Computed values

SbAlCl6 (space group C2/m) (under biaxial strain of -1% in the (010) plane) was studied in HSE06+D3, where its computed VBM–CBM gap equals 4.54 eV.

Within HSE06, YSc2InN (space group P4/mmm) is found to have a computed VBM–CBM gap of 0.00 eV.

Within DD-r2SCANH, C5H9NO6S (space group P-1) (+3% uniaxial strain along [001]) is found to have a computed VBM–CBM gap of 6.92 eV.

Within HSE06, K2Zr2O5 (space group C2/m) (constrained to the K2Ti2O5 lattice) is found to have a computed VBM–CBM gap of 5.52 eV.

Within PBEsol, Hf5ZrSn2Ge (space group Amm2) (ε_[010] = +2.4%, uniaxial) is found to have a computed VBM–CBM gap of 0.00 eV.

MnPd5 (space group Amm2) was studied in r2SCAN, where its computed VBM–CBM gap equals 0.00 eV.

Within HSE06, PtAu4 (space group Immm) is found to have a computed VBM–CBM gap of 0.00 eV.

Within HSE06, YSc3In2N6 (space group Amm2) is found to have a computed VBM–CBM gap of 1.83 eV.

Within rev-vdW-DF2, Zr3TiS8 (space group R-3m) (at 1 GPa) is found to have a computed VBM–CBM gap of 0.26 eV.

Within WC, CrCd3 (space group Pm-3m) (remark: not the ground state) is found to have a computed VBM–CBM gap of 0.00 eV.

Within B1WC, C3S2 (space group Cmce) is found to have a computed VBM–CBM gap of 2.66 eV.

WGe2 (space group Fddd) was studied in optB88-vdW, where its computed VBM–CBM gap equals 0.00 eV.